DFT results

Calculations on a surface O atom (bonded to Si, and to Ga of the adsorbate; 0.5 Å below the adsorbate-free surface's top heavy atom) beside reacted GaMe3 (split into C2H6Ga (on O) and CH3 (on Si)) on amorphous SiO₂ surface with Si-CH₃ species at an areal density of 4.1 nm⁻² (0.69 nm⁻² coverage) with r2SCAN+rVV10 (remark: one small patch, and a learned potential made the glass; other products may be lower) yield an O-Si bond distance of 1.61 Å and a bond length between surface O and adsorbate Ga of 1.81 Å.